DFT (PBEsol) gives a single Nb adatom at a close-packed step of Ir(100) an E(step foot) − E(terrace) of -0.379 eV.

r2SCAN+rVV10 gives a single Ag adatom at a triangular-microfacet step edge (B step) on the (0001) face of Ru (remark: the slab's magnetism may be an artefact) an E(step foot) − E(terrace) of -0.426 eV.

DFT (PBEsol) gives an isolated Zn adatom at the A step of stepped Re(0001) (square microfacet) an E(step foot) − E(terrace) of -0.739 eV.

r2SCAN+rVV10 gives a single Sn adatom at a close-packed step of Pt(100) (remark: the program warned about an electronic state) an E(step foot) − E(terrace) of -0.105 eV.